OH-terminated Si(111) (one OH per top Si) with 2.6 OH per nm² replaced by Cl, removal of one surface atom as SiCl2(g), cell area 1.15 nm² by HSE06//r²SCAN+rVV10 (remark: not checked against measurements; an upper bound) -> removal energy (at the easiest site found, with any ligands taken from the surface) 5.20 eV
polar o-ZrO2 with 3.12% of the cations replaced by Be and 1.56% of the O sites left vacant as compensation, epitaxially strained to the (111) plane of the polar phase at 0% biaxial strain, in its own lowest-energy orientation, single Zr31BeO63 SQS by r²SCAN+rVV10 (remark: not checked against measurements) -> shortest edge of the pseudocubic cell 5.065 Å, middle edge of the pseudocubic cell 5.074 Å, longest edge of the pseudocubic cell 5.275 Å
SiH3SiH2SiH2–H bond-breaking step Si3H8* → SiH3SiH2SiH2* + H* on Si-terminated t-WSi2(112) with 4.0 N(CH3)2 nm⁻² preadsorbed, A = 1.24 nm² by harmonic transition-state theory on rev-vdW-DF2 (remark: this method missed its lab check on clean surfaces' barriers) -> log10 of the forward rate constant in s⁻¹ (200 °C) 4.3, log10 of the forward rate constant in s⁻¹ (300 °C) 5.5, log10 of the forward rate constant in s⁻¹ (400 °C) 6.4, log10 of the backward rate constant in s⁻¹ (300 °C, per site at unit coverages) 1.7, log10 of the reaction probability per collision from the gas (300 °C, if the layer doesn't block it) -7.7
BH2 on acac-precovered Ir(111) (1.9 acac/nm²), 1.61 nm² cell, acac: acetylacetonate by optB88-vdW//rev-vdW-DF2 (remark: the same calculation in rev-vdW-DF2 missed its lab check on clean surfaces) -> formation energy (against BH3(g) and H2(g)) -1.94 eV
α-cristobalite SiO2(101) with 4.9 single silanols per nm², reaction O-WCl4* + BEt3 → O-WEtCl3* + BEt2Cl (ligand swap with a co-reactant; following O-H* + WCl5 → O-WCl4* + HCl; the grafted W is bonded to one O and one OH of the surface), 1.63 nm² cell by r²SCAN+rVV10 (remark: the reference surface relaxed to a lower form) -> W-C distance at the transition state (a bond that the reaction forms) 2.27 Å, B-Cl distance at the transition state (a bond that the reaction forms) 1.90 Å, C-B distance at the transition state (a bond that the reaction breaks) 2.20 Å, W-Cl distance at the transition state (a bond that the reaction breaks) 2.50 Å, lower bound on the transition state's imaginary frequency 126 cm-1
near-interfacial O_i defect in an a-ZrO2/a-SiO2 stack, 0.8 Å from interface 1 in a-ZrO2, bonded to 2 O for q = +2 and to 3 Zr for q = -2 by HISS (remark: one site in one model; the defect moves or rebonds away from this site; not converged with the cell's size; its depth differs with its charge; the same calculation in HSE06 missed its lab check) -> transition level above valence band of amorphous ZrO2 (+2/0) 1.82 eV, transition level above valence band of amorphous ZrO2 (0/-2) 2.23 eV
hexagonal SiC [P63mc], C-site Cl at the C-core 90° partial (Shockley type, basal plane), 4H polytype, Burgers vector 1/3⟨1-100⟩, line along ⟨11-20⟩, glide plane (0001), core structure: glide set, with the double-period reconstruction, one defect per 12.3 Å of line by r²SCAN -> distance from Cl to its nearest atom (at the core, charge +1) 2.14 Å, Löwdin charge of Cl (at the core, charge +1) 0.16 e, distance of its best site from the core's centre (charge +1) 2.2 Å, excess Voronoi volume of its best site in the clean core (charge +1) -1.1 %
single F-for-O substitution in an amorphous oxide with cation composition In:Ga:Zn = 3:1:2 by HISS (remark: a learned potential made the glass; not checked against measurements; a lower hop is often missed; one hop doesn't show how mobile it is; the sites that gave a value needn't be typical) -> standard deviation over sites of the lowest single-hop barrier (charge +1, F moves to another place) 0.58 eV
(0001)-oriented α-Al2O3 with its surface hydroxylated to 15.3 bridging OH per nm², surface O atom (bonded to H and 2 Al, and to Al of the adsorbate; 0.1 Å above the adsorbate-free surface's top heavy atom) beside the adsorbed product of the step (O)2AlCl* + H2O → (O)2Al(OH)* + HCl (earlier: AlCl3 monomer binds at O-H and loses Cl as HCl, then the grafted group loses Cl as HCl to another O-H), coverage 0.73 × 10¹⁴ cm⁻² by r²SCAN on r²SCAN+rVV10 geometries (remark: the product may have lower forms) -> Bader charge of O (ground state) -1.52 e, Bader charge of O (with the core hole, counting its charge) -0.93 e
reaction Rh(MeCp)* + O* → Rh(cyclo[C(CH2)CHCHCHCH])* + OH* on Rh(100) by rev-vdW-DF2 (remark: the barrier may be far too high, as the path may not begin at the reactant's lowest pose) -> C-H distance in the transition state (breaking bond) 1.38 Å, H-O distance in the transition state (forming bond) 1.20 Å, magnitude of the transition state's imaginary frequency (rigid slab) 1266 cm-1, net Bader charge on the adsorbate in the transition state -0.70 e, zero-point correction to the forward barrier -0.12 eV
amorphous GaZnO_x (Ga/Zn = 2/1), Zn atom (bonded to 4 O; 3.19 Å from the defect) at interstitial H (charge -1; as a hydroxyl; nearest metals Ga at 2.5 Å, Ga at 2.5 Å, Ga at 2.6 Å, Ga at 3.0 Å and Ga at 3.1 Å) by LAK on r²SCAN geometries (remark: such values missed their lab check; a learned potential made the glass; metals trap two of the electrons; includes a lasting rearrangement of the glass) -> quadrupole coupling C_Q of ⁶⁷Zn 16.2 MHz
adsorbate-free Ni(111) surface, ordered monolayer of the thiol C11H22S (R-SH → RS* + ½ H2, R = undec-10-enyl) by rev-vdW-DF2 (remark: not checked against measurements; a small difference, which magnifies errors) -> reaction energy per added molecule (on going from 3.85 to 4.81 per nm², negative if favourable) -2.4 eV, reaction energy per added molecule (on going from 4.81 to 5.50 per nm², negative if favourable) -2.9 eV
F_i defect in amorphous Ga-Zn oxide, cation ratio Ga:Zn = 1:2, Q = -1, fluoride ion, CN = 3, r(Zn–F) = 1.91/2.11/2.32 Å by r²SCAN (remark: a learned potential made the glass) -> highest harmonic wavenumber of the defect's atoms, with the host held 444 cm-1, Bader charge of that F -0.80 e
bare Mo(110), band of the twist of CH2 bonded to two Mo and N (one mode per cell) at the reacting site after the step NMe2* → MeN=CH2* + H* (earlier: NMe2 is adsorbed alone), 1.1 nm² cell by r²SCAN+rVV10 (remark: the product may have lower forms) -> share of the named motion in the band 49 %
reduced-density amorphous InGaZnO4 (ρ = 5.53 g cm⁻³), Ga atom (bonded to 4 O; 3.09 Å from the defect) at an O vacancy holding two H (charge 0; as two H on metals; the missing O was bonded to 3 In and 1 Ga; nearest metals Ga at 1.9 Å, In at 2.3 Å, In at 2.4 Å, In at 2.8 Å and Zn at 3.3 Å) by r²SCAN (remark: not checked against measurements; a learned potential made the glass; includes a lasting rearrangement of the glass; with the core hole its sign may differ) -> initial-state Ga 1s binding-energy shift (relative to its element's mean in the defect-free film) 0.09 eV, initial-state Ga 1s binding-energy shift (relative to the same atom without the defect) -0.06 eV
HfO2(-111) (monoclinic, fluorinated surface, 18.3 F/nm²), ligand transfer F* + SiHCl(CH3)2 → H* + SiFCl(CH3)2, which hands H to a top Hf atom (originally bonded to 5 F and 3 O), cell area 1.31 nm² by r²SCAN+rVV10 (remark: this method missed its lab check on barriers; the starting site has a lower form; the surface is metastable, as it has a lower form) -> activation barrier (from the adsorbed state) 1.13 eV, transition-state energy (relative to the separated reactants) 0.48 eV, reverse barrier (from the adsorbed products) 0.24 eV